First-principles data

Calculations on the VK3O4(100) surface (#121) (8.3 Å film) with HSE06 yield an electron affinity of 1.94 eV. With MACE-MPA-0 (machine-learned potential), we obtain for Sr2Mg6Zn3 (P-62m) a bulk modulus of 29 GPa. Calculations on Al on the Ni site (site 3 of 3) in Ni5Co3 (#65) (1 in 20) with PBEsol yield a lattice constant a of 6.900 Å, a lattice constant b of 7.026 Å, a lattice constant c of 3.454 Å, a mean distance from the doped site to its 12 nearest neighbours of 2.483 Å and a change in volume per atom of 0.622 %. Calculations on the InZn2Mg3(110) surface (#123) (9.2 Å film) with MS-B86bl yield a work function of 3.69 eV. With r²SCAN, we obtain for neutral antisite Co on the Ni sublattice in NiCoTi2Si2 (#26) (24-atom cell) (remark: doubtful: the average over energy may be far from the value at the Fermi level itself, and can even change the other way) a density of states within about 0.4 eV of the Fermi level of 0.691 states/eV per atom. With HSE06, we obtain for a neutral Mo monovacancy (site 1 of 4) in MoO3 (#1) (32-atom cell, Mo-rich) (remark: doubtful: it includes the strain energy of another functional's geometry) a defect formation energy of 10.97 eV. With PBEsol, we obtain for the KNO2(010) surface (#14) (9.5 Å film) an electron affinity of 2.96 eV. Calculations on the MoW2Nb(010) surface (#71) (4.5 Å film) with HSE06 yield a work function of 4.50 eV. Calculations on the GaNiTi(10-10) surface (#189) (17.4 Å film) with PBEsol yield a surface energy of 2.41 J/m². Calculations on the YB2C(100) surface (#55) (10.0 Å film) with r²SCAN yield a work function of 2.96 eV. With HSE06, we obtain for the L21 AlCu2Mn(110) surface (6.2 Å film) a density of states within about 0.2 eV of the Fermi level of 0.346 states/eV per atom and a largest spin moment on one atom of 4.315 μB. With r2SCAN-L, we obtain for the Rh2SrSiGe(110) surface (#129) (8.5 Å film) a density of states within about 0.2 eV of the Fermi level of 0.499 states/eV per atom. Calculations on TaNbIr4 (P1) with PBEsol yield a density of states within about 0.4 eV of the Fermi level of 0.675 states/eV per atom and an energy of mixing from TaIr2 and NbIr2 in the C2/m structure of 0.312 meV/atom. With PBEsol, we obtain for Ga3AgAu4La2 (#21) a density of states within about 0.4 eV of the Fermi level of 0.586 states/eV per atom. Calculations on a neutral Co monovacancy in CoWTi2 (#123) (32-atom cell) with PBEsol+DMFT yield a largest lasting moment of a d shell in the paramagnet of 0.238 μB and a largest instantaneous moment of a d shell of 1.609 μB. Calculations on Te3SeO8 (#6) with HSE06+D3 yield a density of 5.305 g/cm³, a mean distance to the nearest neighbour of 1.798 Å, a lattice constant b of 5.248 Å, a lattice constant c of 8.128 Å, a β of the conventional cell of 90.75 ° and a mean distance from Te to its 3 nearest neighbours of 1.897 Å. Calculations on GaIn7GeP7 (#1) (middle pair) with mBEEF (remark: doubtful: it includes the strain energy of another functional's geometry) yield an interaction energy of the pair (negative for attraction) of -0.034 eV. Calculations on the AlAu2Ti(110) surface (#123) (8.6 Å film) with r²SCAN yield a net moment of 0.34 μB per atom. With r²SCAN, we obtain for Zn on the Al site (next to 5 Al, 8 Cu and 1 Zr) in Al5Cu7Zr (#8) (1 in 10) a density of states within about 0.4 eV of the Fermi level of 0.291 states/eV per atom. Calculations on a neutral Hf vacancy in Hf2Zr2Al3 (Cmmm) (28-atom cell) with HSEsol yield a density of states within about 0.4 eV of the Fermi level of 0.529 states/eV per atom. With vdW-DF3-opt2, we obtain for ordered Mg0.5Cd0.25Hg0.25Te (#38) a computed widest gap near the Fermi level of 0.748 eV and a computed gap between filled and empty levels of 0.748 eV. With HSEsol, we obtain for the NiCaO3(100) surface (#140) (7.6 Å film) a largest spin moment on one atom of 1.059 μB. With PBEsol, we obtain for Ga6Ni5 (#71) (remark: without LO-TO splitting) a top optical phonon of 256 cm⁻¹. With PBEsol, we obtain for Pd substituting for Rh (site 2 of 2) in RhSi2 (C2/m) (1 in 12) a substitution energy of 0.64 eV.